gas-phase dissociative electron attachment e⁻ + InMeI → InI⁻ + CH3; PBE0-D3(BJ)//ωB97X-D3(BJ) (remark: not checked against measurements); Eth (thermochemical, 0 K): -0.03 eV
the gas-phase ion-pair formation e⁻ + LuO → Lu⁺ + O⁻ + e⁻; r2SCAN-D4//ωB97X-D3(BJ) (remark: not checked against measurements); Eth (thermochemical, 0 K): 11.50 eV
electron-impact cracking of LaCl3 gas to LaCl2⁺ + Cl + 2e⁻; CCSD(T)//ωB97X-D3(BJ) (remark: not checked against measurements); Eth (thermochemical, 0 K): 11.21 eV
gas-phase dissociative ionization e⁻ + InCl(NEtMe) → In(NEtMe) + Cl⁺ + 2 e⁻; CCSD(T)//ωB97X-D3(BJ) (remark: not checked against measurements); Eth (thermochemical, 0 K): 15.21 eV
gas-phase dissociative ionization e⁻ + TiCpMe3 → TiMe3 + Cp⁺ + 2 e⁻; B2GP-PLYP-D3(BJ)//ωB97X-D3(BJ) (remark: not checked against measurements); Eth (thermochemical, 0 K): 12.21 eV
gas-phase dissociative ionization e⁻ + LaCl3(NHMe2) → LaCl3⁺ + HNMe2 + 2 e⁻; r2SCAN-D4//ωB97X-D3(BJ) (remark: not checked against measurements); Eth (thermochemical, 0 K): 11.26 eV
gas-phase dissociative electron attachment e⁻ + PtCp(OH) → Pt(OH)⁻ + Cp; PBE0-D3(BJ)//ωB97X-D3(BJ) (remark: not checked against measurements); Eth (thermochemical, 0 K): 1.64 eV
gas-phase dissociative electron attachment e⁻ + Si(OH)2(OMe)2 → Si(OH)(OMe)2⁻ + OH; PBE0-D3(BJ)//ωB97X-D3(BJ) (remark: not checked against measurements); Eth (thermochemical, 0 K): 4.35 eV